First-principles data

1. protactinium ruthenium germanide PaRuGe (P2_1/m, #11): r2SCAN, from the Fermi surface mean plasma frequency 2.23 eV
2. Nb3Te4 (P63/m): r2SCAN+rVV10, from the Fermi surface mean plasma frequency 1.61 eV
3. Ta2WRe (P4/mmm): r2SCAN, from the Fermi surface mean plasma frequency 6.22 eV
4. C15 ZrMo2 (Fd-3m): r2SCAN, from the Fermi surface mean plasma frequency 5.09 eV
5. vanadium cobalt arsenide VCoAs (F-43m, #216): r2SCAN, from the Fermi surface mean plasma frequency 2.34 eV
6. copper telluride CuTe3 (Im-3m, #229): r2SCAN+rVV10, from the Fermi surface mean plasma frequency 6.94 eV
7. ordered Sr0.5Ca0.5N2 (P4/mmm, #123): r2SCAN, from the Fermi surface mean plasma frequency 0.73 eV
8. SbBr4 (P-43m, #215): r2SCAN+rVV10, from the Fermi surface mean plasma frequency 2.32 eV
9. hafnium germanide Hf3Ge (P4_2/n, #86): r2SCAN, from the Fermi surface mean plasma frequency 1.76 eV
10. intermetallic PdIn (P6/mmm, #191): r2SCAN+rVV10, from the Fermi surface mean plasma frequency 5.57 eV
11. HfTaAl6 (I4mm): r2SCAN, from the Fermi surface mean plasma frequency 4.54 eV
12. YSbTe4 (P4/nmm, #129): r2SCAN, from the Fermi surface mean plasma frequency 6.74 eV